Calculated properties

interstitial F at the coincidence interface of tetragonal MoSi2(110) with bcc Ta(110), one solute atom per 1.06 nm², matched at 3:7 surface cells, rotated by 24.7°, Ta strained by 1.4% and -3.1%
functional: DFT (r2SCAN)
remark: not checked against measurements; an idealized interface, with no sites tried inside the Ta
segregation energy from an interstitial site in bulk MoSi2 (negative if bound) (most stable site): -4.12 eV